Calculated properties

## Tl$_2$Te$_3$ in Cc
r2SCAN+rVV10 results
electron effective mass along b: 0.52 m₀
electron effective mass at 10° from the c axis: 0.55 m₀
conduction-band effective mass 10° off the bc-plane normal: 0.88 m₀

## CdGa$_2$TeSe$_3$ in P1
r2SCAN+rVV10 results
average Bader volume per Cd atom: 22.1 Å³
average Bader volume per Ga atom: 15.5 Å³
average Bader volume per Te atom: 38.7 Å³
average Bader volume per Se atom: 32.7 Å³

## VRhIr in Cmcm
r²SCAN results
cell volume per atom: 13.6 Å³/atom

## Y2SnTe in I41/amd
r2SCAN+rVV10 results
average partial charge on yttrium by Bader partitioning: 1.68 e
average partial charge on tin by Bader partitioning: -1.91 e
average partial charge on tellurium by Bader partitioning: -1.46 e

## HgZn$_2$In$_2$Cl$_6$ in P$\bar{1}$
r2SCAN+rVV10 results
E$_f$: -1.11 eV atom⁻¹

## La10Sn3As3 in P-62m
r²SCAN results
C$_{11}$: 97.5 GPa
C$_{12}$: 38.5 GPa
C$_{13}$: 37.2 GPa
C$_{33}$: 77.6 GPa
C$_{44}$: 28.7 GPa

## CsCd(NO$_2$)$_3$ in R3
r²SCAN results
shortest N–O bond length: 1.24 angstrom
shortest Cd–O bond length: 2.44 angstrom
shortest Cs–O bond length: 3.14 angstrom

## Ni4 Si1 Sm1 in Cmmm
r²SCAN results
volume-specific absorption cross-section σ$_{abs}$/V of a small sphere in H₂O (400–700 nm): 21 μm²/μm³
volume-specific absorption cross-section σ$_{abs}$/V of a small sphere in H₂O (700–1350 nm): 4.2 μm²/μm³

## InCrVF$_6$ in P312
r2SCAN+U results
m$_e$*: 2.90 m₀

## Al in R$\bar{3}$m
r²SCAN results
N(E$_F$): 0.38 per eV per atom

## NiAu3As8 in R-3
r²SCAN results
volume-specific absorption cross-section σ$_{abs}$/V of a small sphere in H₂O (400–700 nm): 10 μm²/μm³
volume-specific absorption cross-section σ$_{abs}$/V of a small sphere in H₂O (700–1350 nm): 4.4 μm²/μm³

## La3CoAl3Ge2 in P-62m
r²SCAN results
average partial charge on lanthanum by Bader partitioning: 1.33 e
average partial charge on cobalt by Bader partitioning: -1.48 e
average partial charge on aluminum by Bader partitioning: 0.30 e
average partial charge on germanium by Bader partitioning: -1.70 e